First-principles data

crystal; space group; case; method; calculated energy band gap [eV]
B3 C5 U4; No. 25; +3.6% uniaxial strain along [100]; r²SCAN+SOC; 0.0